Simulation summary

According to CCSD(T)//ωB97X-D3(BJ), the gas-phase dissociative electron attachment e⁻ + 1,3-C4H6 → CH2CHCHCH⁻ + H (parent molecule: 1,3-butadiene) (remark: not checked against measurements) has a 0 K thermochemical threshold energy of 3.66 eV. According to r2SCAN-D4//ωB97X-D3(BJ), the gas-phase ion-pair formation e⁻ + ZnMe(OMe) → ZnMe⁺ + OCH3⁻ + e⁻ (remark: not checked against measurements) has a 0 K thermochemical threshold energy of 9.57 eV. At the scalar-relativistic Hartree-Fock level, a neutral Al atom interacting with a neutral Xe atom in vacuum (unrestricted formalism, lowest electronic state obtained) (remark: unlike r2SCAN's) shows an excess of α over β electrons at an interatomic distance of 0.8 Å of 3, an excess of α over β electrons at an interatomic distance of 0.9 Å of 3, an excess of α over β electrons at an interatomic distance of 1 Å of 3 and an excess of α over β electrons at an interatomic distance of 1.1 Å of 3. According to rev-vdW-DF2, SiCl3OC(CH3)(CHC(CH3)(O)) adsorbed on Ni/Si-terminated NiSi(111) (remark: this method missed its lab check on binding energies; a lower, chelated state may have been missed) has a G$_{ads}$ (harmonic), 10 Pa, 200 °C of -0.60 eV, a G$_{ads}$ (harmonic), 10 Pa, 300 °C of -0.29 eV and a G$_{ads}$ (harmonic), 10 Pa, 400 °C of 0.02 eV. At the HSE06 on r2SCAN geometries level, an H atom (neighbours Zn at 1.61 Å (which has 3 O), In at 2.06 Å (4 O); nearest O at 2.35 and 2.45 Å) at interstitial H (charge -1; as H on metal; nearest metals Zn at 1.6 Å, In at 2.1 Å, Ga at 2.4 Å, Ga at 3.1 Å and Ga at 3.2 Å) in amorphous In-Ga-Zn oxide (In:Ga:Zn = 1:3:2) (remark: such values missed their lab check, which had only other elements; a learned potential made the glass; usually not the lowest form at this charge; includes a lasting rearrangement of the glass) shows a ²H QCC (C_Q) of 0.059 MHz and an EFG tensor asymmetry of 0.53. According to r2SCAN ΔSCF on r2SCAN+rVV10 geometries, a surface Si atom (bonded to 2 O and C, and to O of the adsorbate; 1.5 Å below the adsorbate-free surface's top heavy atom) beside adsorbed atomic O on amorphous SiO$_2$ bearing 4.1 silicon-bound CH$_3$ groups per square nanometer (adsorption density 0.69 nm⁻²) (remark: its lab check passed, but had no case like this; one small patch, and a learned potential made the glass; at best metastable, as a reacted form is lower; a bond of the surface opens) has a Si 2p3/2 core-level binding energy (CLBE, from the surface's pre-adsorption vacuum level, aligned to one measured peak) of 107.38 eV, a Si 2p3/2 binding energy shift relative to the substrate peak of -0.71 eV, a Si 2p3/2 core-level shift excluding final-state screening, relative to the same line of the substrate of -0.62 eV and a relaxation contribution to the Si 2p3/2 chemical shift with respect to the substrate peak of -0.09 eV. At the DD-PBE0 level, nitrogen substituting for oxygen in amorphous InGaZnO$_4$ with a low density of 5.53 g/cm³ (remark: a learned potential made the glass; not checked against measurements, and a related check on crystals missed; a single hole may be bound too weakly) shows a standard deviation over sites of the effective correlation energy U of 0.75 eV. According to G0W0 from r2SCAN + r2SCAN relaxation energies, a tantalum-on-beryllium substitution in bromellite (beryllia) (remark: not converged with the cell's size; spin-orbit coupling matters here, and is left out; less sure for a partly filled d or f shell; an unsure finite-size correction; the host's gap may be too narrow; not checked against measurements) has an ε(1−/3−) − E$_v$ of 9.03 eV. At the CCSD(T)//PBE0-D3(BJ) level, the gas-phase reaction SiMeCl3 + H2O → SiMeCl2(OH) + HCl (remark: not checked against measurements; the barrier from the reactants' complex may be much higher) shows an enthalpy of activation at 298 K (one step, relative to separated reactants) of 84.1 kJ/mol. According to r2SCAN+rVV10, initially bare amorphous Al2O3, after adsorbing 0.9 HF per nm² (1.11 nm² cell) (remark: a rebuilt layer, which a real surface needn't reach; from a provisional projection; one patch of a glass that a learned potential made) has an avg. ICOHP (Al–O back bonds, intact), before modification, surface Al binding 1 added F of -6.67 eV and a final-state average ICOHP of the unbroken back bonds to O of surface Al atoms having 1 added F neighbours of -5.74 eV. According to r2SCAN+rVV10, wurtzite GaN containing 8.33 at.% indium relative to total cations ((0001) film, +3% biaxial strain, one Ga$_{44}$In$_4$N$_{48}$ SQS) (remark: this method missed its lab check) has an in-plane optical dielectric constant (perpendicular to c) of 5.86 and an extraordinary component of the high-frequency dielectric tensor, E ∥ c of 5.80. At the HSE06 on r2SCAN geometries level, C2/m β-Ga$_2$O$_3$ with 8.33% Si-for-Ga substitution (3.2×10²¹ dopants per cm³) (neutral impurity under periodic boundary conditions, site surrounded by 4 O, cell held at the undoped r2SCAN lattice, without spin-orbit coupling) (remark: not checked against measurements) shows a root-mean-square matrix element for electron scattering by dopants, multiplied by the cell volume, at wavevector transfer 0.87 Å⁻¹ and 1.74 eV from the band edge of 3 eV Å³. At the ωB97M-V//ωB97X-D3(BJ) level, gaseous ZrCl3 (name: zirconium trichloride) (remark: not checked against measurements) shows an adiabatic ionisation energy of 7.89 eV and a vertical electron affinity EA_v of 1.31 eV. At the RPBE//rev-vdW-DF2 level, the elementary step CH$_3$NC(CH$_3$)NC* + O* → CH$_2$NC(CH$_3$)NC* + OH* on Ru(0001) shows an activation energy relative to the separately adsorbed reactants of 1.47 eV. At the rev-vdW-DF2 level, Ag on W's site in free-standing monolayer 2H-WS2 (remark: not checked against measurements) shows a neutral formation energy relative to fcc Ag and bcc W of 6.39 eV. At the CCSD(T)//PBE0-D3(BJ) level, the gas-phase reaction AlMe2(NHMe) → AlHMe2 + HN=CH2 (remark: not checked against measurements; the saddle lies below the separated products) shows a ΔH‡ (298 K), one step of 167.4 kJ/mol.